First-principles data

crystal	space group	method	energy of formation [eV/atom]
K4Si23	Pm-3n	HSE06	0.0
cubic perovskite SrGeO3	-	revPBE	-2.0